Computed values

Formula, Space group, System, Theory, DOS within ~0.4 eV of E_F [states/eV per atom]
ordered Zr0.5Ti0.5TaN2, Pmm2, "Ta_Ti^×, 32-atom supercell", DFT (r2SCAN), 0.340
Co2AuSn4, R-3m, "Cu_Co, site fraction 1/8", rMS-RPBEl, 0.496
molybdenum diphosphide (MoP2), Cmc21, "N_P (5-fold site), site fraction 1/24", r2SCAN+SOC, 0.180
Mg6YAg4, P-6m2, "Li_Mg (4-fold site), site fraction 1/18", SCAN, 0.402
CaTi3Bi4, Fmmm, -, r2SCAN+D3(BJ), 0.441
Sr5Ga5Bi, P-6m2, "Bi_Ga^× (12-fold site), 33-atom supercell", DFT (PBEsol), 0.407
LaY2In3, P4/mmm, -, DFT (PBEsol), 0.621
BaPdSnSi2, I4mm, "Au_Pd, site fraction 1/5", OFR2, 0.336